LDA run on monoclinic NaLiPb₂S₃ (Cm, monoclinic) (remark: doubtful: the cell and its end members may not have kept one structure) finished: energy of mixing ΔE_mix (reference states: Na₂Pb₂S₃ and Li₂Pb₂S₃, both in space group C2/m) = 20.52 meV/atom